Computed values

rMS-RPBEl predicts that bismuth substituting for tantalum ($\mathrm{Bi_{Ta}}$) (site 4 of 4) in a sheet of tantalum tungsten selenide (Ta$_{4}$WSe$_{10}$) (1 out of 8) (remark: doubtful: it includes the strain energy of another functional's geometry) has a ΔE$_{sub}$ of 3.14 eV.
r2SCAN+SOC gives lithium substituting for gold ($\mathrm{Li_{Au}}$) in cobalt gold silicide (Co$_{2}$AuSi$_{4}$) (space group R$\bar{3}$m) (1 out of 4) a ΔE$_{sub}$ of 0.13 eV.
DFT (PBEsol) predicts that Ge substituting for Co in D019 MoCo3 (space group P63/mmc) (1 in 18) has a ΔE$_{sub}$ of 0.07 eV.
SevenNet-0 (machine-learned potential) gives mercury substituting for aluminum ($\mathrm{Hg_{Al}}$) (site 1 of 3) in intermetallic MgLa$_{2}$Zn$_{3}$Al$_{4}$ (space group C222) (1 out of 12) a ΔE$_{sub}$ of 0.31 eV.
DFT (r2SCAN) gives tungsten substituting for hafnium ($\mathrm{W_{Hf}}$) in hafnium cobalt silicide (HfCoSi) (space group Pnma) (1 out of 8) a ΔE$_{sub}$ of 1.25 eV.
hybrid DFT (HSE06) gives gallium substituting for aluminum ($\mathrm{Ga_{Al}}$) (site 2 of 3) in intermetallic CoAl$_{5}$ (space group P$\bar{3}$m1) (1 out of 20) (remark: doubtful: it includes the strain energy of another functional's geometry) a ΔE$_{sub}$ of 0.26 eV.
hybrid DFT (HSE06) predicts that Se substituting for As in Cs2In2As2O (space group C2/m) (1 in 8) (remark: doubtful: it includes the strain energy of another functional's geometry) has a ΔE$_{sub}$ of -0.18 eV.
HSE06+D3(BJ) predicts that Cl substituting for S (next to 3 Hf) in HfPt2S2Se4 (space group P3m1) (1 in 8) (remark: doubtful: it includes the strain energy of another functional's geometry) has a ΔE$_{sub}$ of 0.35 eV.
hybrid DFT (HSE06) gives aluminum substituting for germanium ($\mathrm{Al_{Ge}}$) (site 2 of 2) in SnGe$_{3}$O$_{8}$ (space group C2) (1 out of 6) a ΔE$_{sub}$ of -0.44 eV.
hybrid DFT (HSE06) predicts that Sc substituting for Pb in Pb3Ga3Ge2SbO14 (space group P321) (1 in 6) (remark: doubtful: it includes the strain energy of another functional's geometry) has a ΔE$_{sub}$ of -3.30 eV.
DFT (PBEsol) predicts that bismuth substituting for selenium ($\mathrm{Bi_{Se}}$) in Zn$_{4}$S$_{3}$Se (space group P6$_{3}$mc) (1 out of 6) has a ΔE$_{sub}$ of 3.07 eV.
hybrid DFT (HSE06) gives Pb substituting for Sn in SrIrZnSn (space group R3m) (1 in 8) a ΔE$_{sub}$ of 0.59 eV.
hybrid DFT (HSE06) predicts that manganese substituting for iridium ($\mathrm{Mn_{Ir}}$) in D019 MoIr$_{3}$ (1 out of 18) has a ΔE$_{sub}$ of 1.88 eV.
r2SCAN+rVV10 gives vanadium substituting for bismuth in strontium bismuth oxide (SrBi$_{2}$O$_{6}$) (space group P$\bar{3}$1m) (1 out of 6) a ΔE$_{sub}$ of -4.92 eV.
r2SCAN+SOC predicts that tin substituting for gallium ($\mathrm{Sn_{Ga}}$) in rock-salt GaTe (space group Fm$\bar{3}$m) (1 out of 27) (remark: doubtful: it includes the strain energy of another functional's geometry) has a ΔE$_{sub}$ of 0.27 eV.
MACE-MPA-0 (machine-learned potential) gives tellurium substituting for silicon ($\mathrm{Te_{Si}}$) (site 1 of 2) in SiO$_{2}$ (space group C2/c) (1 out of 12) a ΔE$_{sub}$ of 6.61 eV.
BEEF-vdW predicts that chlorine substituting for oxygen ($\mathrm{Cl_{O}}$) (site 1 of 3) in ruthenium oxide (RuO$_{2}$) (space group C2/m) (1 out of 24) (remark: doubtful: it includes the strain energy of another functional's geometry) has a ΔE$_{sub}$ of 2.09 eV.
optB86b-vdW gives sulfur substituting for phosphorus ($\mathrm{S_{P}}$) in NiAs-type AlP (1 out of 24) (remark: doubtful: it includes the strain energy of another functional's geometry) a ΔE$_{sub}$ of -1.39 eV.
DFT (r2SCAN) predicts that cadmium substituting for palladium ($\mathrm{Cd_{Pd}}$) (11-fold site) in palladium silicide (Pd$_{2}$Si) (space group P31m) (1 out of 18) has a ΔE$_{sub}$ of 1.16 eV.
hybrid DFT (HSE06) gives Co substituting for Zr (3-fold site) in hexagonal ZrO (space group P-62m) (1 in 18) a ΔE$_{sub}$ of 5.20 eV.
PET-OMat-S (machine-learned potential) gives vanadium substituting for tin in cubic Nb$_{3}$Sn (1 out of 8) a ΔE$_{sub}$ of 0.59 eV.
r2SCAN+rVV10 gives Cu substituting for Pd (next to 3 Ag, 6 Pd and 5 Sc) in Sc3Pd4Ag (space group R-3m) (1 in 16) a ΔE$_{sub}$ of 1.22 eV.
hybrid DFT (HSE06) predicts that selenium substituting for oxygen ($\mathrm{Se_{O}}$) (site 3 of 5) in B-type Sc$_{2}$O$_{3}$ (space group C2/m) (1 out of 27) has a ΔE$_{sub}$ of 5.63 eV.
DFT (PBEsol) predicts that indium substituting for tin ($\mathrm{In_{Sn}}$) (next to 6 Ag and 6 Sn) in intermetallic Pd$_{4}$Ag$_{5}$Sn$_{3}$ (space group P3m1) (1 out of 12) has a ΔE$_{sub}$ of -0.18 eV.
DFT-LDA predicts that tin substituting for phosphorus ($\mathrm{Sn_{P}}$) in RbPS$_{3}$ (space group Immm) (1 out of 8) (remark: doubtful: it includes the strain energy of another functional's geometry) has a ΔE$_{sub}$ of 1.40 eV.
DFT-LDA predicts that hafnium substituting for zirconium ($\mathrm{Hf_{Zr}}$) (site 2 of 2) in calcium zirconium nitride (CaZr$_{3}$N$_{4}$) (space group P6$_{3}$/mmc) (1 out of 18) (remark: doubtful: it includes the strain energy of another functional's geometry) has a ΔE$_{sub}$ of -0.15 eV.
SG4 gives Ga substituting for Nb (4-fold site) in Nb3Si2 (space group P4/mbm) (1 in 18) a ΔE$_{sub}$ of 0.96 eV.
SevenNet-0 (machine-learned potential) gives aluminum substituting for boron ($\mathrm{Al_{B}}$) in lanthanum iridium boride (LaIr$_{4}$B$_{4}$) (space group P4$_{2}$/n) (1 out of 16) a ΔE$_{sub}$ of -0.60 eV.
DFT (r2SCAN) predicts that aluminum substituting for zinc ($\mathrm{Al_{Zn}}$) in copper zinc tin oxide (Cu$_{2}$ZnSnO$_{4}$) (space group C2/m) (1 out of 4) has a ΔE$_{sub}$ of -2.63 eV.
DFT (r2SCAN) gives calcium substituting for zirconium ($\mathrm{Ca_{Zr}}$) in rock-salt ZrC (1 out of 16) a ΔE$_{sub}$ of 4.42 eV.
hybrid DFT (HSE06) predicts that selenium substituting for arsenic ($\mathrm{Se_{As}}$) (next to 4 Ga) in InGaAsSb (space group P$\bar{4}$m2) (1 out of 8) (remark: doubtful: it includes the strain energy of another functional's geometry) has a ΔE$_{sub}$ of 0.20 eV.
hybrid DFT (HSE06) predicts that lithium substituting for palladium ($\mathrm{Li_{Pd}}$) (site 3 of 3) in tetragonal PdS (1 out of 16) (remark: doubtful: it includes the strain energy of another functional's geometry) has a ΔE$_{sub}$ of 0.30 eV.